DFT-r2SCAN predicts that Y2BiS in R-3m, no. 166 has a shear modulus of 46 GPa and a Young's modulus of 113 GPa.